compound & symmetry & theory & remark & energy of mixing from TiMoAg3Al3 and TiWAg3Al3 in the Pmmm structure [meV/atom] \\
\hline
ordered TiMo$_{0.5}$W$_{0.5}$Ag$_{3}$Al$_{3}$ & Fmmm & rMS-RPBEl & doubtful: it includes the strain energy of another functional's geometry & -0.345 \\